First-principles data

| Crystal | Symmetry | Theory | Modulus of elasticity in shear [GPa] | Young modulus [GPa] |
|---|---|---|---|---|
| Ti6N7 | P-3m1 | r2SCAN | 178 | 442 |
| Ni3BeSi2 | P-3m1 | PBEsol | 65 | 176 |
| CrFe2Pt4 | C2/m | r2SCAN | 95 | 248 |
| MnP-type PtSi | - | r2SCAN | 77 | 202 |
| TlBiS2 | P63/mmc | r2SCAN | 22 | 58 |
| LiBaScS3 | Cmcm | r2SCAN | 37 | 92 |
| Hf2Pd4Pt9 | Cmmm | r2SCAN | 79 | 213 |
| Ag2Pt3TiSe6 | P-3m1 | r2SCAN+rVV10 | 24 | 64 |
| Li6Zn6SbO4(AsO4)5 | P1 | r2SCAN | 26 | 70 |
| RaSmCdPSe2 | Cmcm | r2SCAN | 28 | 69 |
| ScMnP | P-62m | r2SCAN | 86 | 206 |
| FeNi3Pd2 | C2/m | r2SCAN | 73 | 195 |
| CuH2S4 | C2/m | r2SCAN+rVV10 | 12 | 31 |
| Pt2In2Al | P-3m1 | r2SCAN | 56 | 150 |
| A15 Mo3Sn | Pm-3n | PBEsol | 110 | 287 |
| Ru7RhSi8 | Pm-3m | r2SCAN | 125 | 326 |
| Ba2Ca(O2)3 | C2/c | r2SCAN | 40 | 103 |
| Ti2BN | R-3m | r2SCAN | 162 | 393 |
| VW6MnZn8Al16 | P2/m | r2SCAN+rVV10 | 108 | 261 |
| TiNiPt3Zn3 | Pm | r2SCAN | 65 | 175 |
| Li18(AsO5)(AsO4)5 | P1 | r2SCAN+rVV10 | 37 | 95 |
| W2Te3Se | Cmce | r2SCAN+rVV10 | 32 | 77 |
| Y3C4 | P4/mnc | r2SCAN | 75 | 187 |
| Ba3Pb2(BO3)3Br | C2221 | r2SCAN+rVV10 | 26 | 68 |